DFT results

crystal & space group & case & functional & E$_{vac}$ − E$_{F}$ [eV] \\
\hline
V$_{2}$GaC MAX phase (10$\bar{1}$0) surface & - & - & r2SCAN & 4.31 \\
Ti2V2C3 & C2/m & (101) surface & r2SCAN & 4.05 \\
copper zirconium nitride Cu$_{5}$Zr$_{12}$N$_{18}$ & P$\bar{6}$2m, No. 189 & (10$\bar{1}$0) surface & r2SCAN & 3.96 \\
Ba2PdGa & P21/m & (001) surface & r2SCAN & 1.96 \\
calcium cobalt boride CaCoB$_{2}$ & Pnma, No. 62 & (011) surface & r2SCAN & 1.67 \\
hafnium zirconium silicide HfZr$_{2}$Si & P4$_{2}$/n, No. 86 & (100) surface & r2SCAN & 3.48 \\
MnPd15S16 & C2/m & (22-1) surface & r2SCAN & 5.11 \\
aluminum vanadium oxide Al$_{2}$V$_{3}$O$_{8}$ & P4$_{3}$2$_{1}$2, No. 96 & (001) surface & r2SCAN & 4.20 \\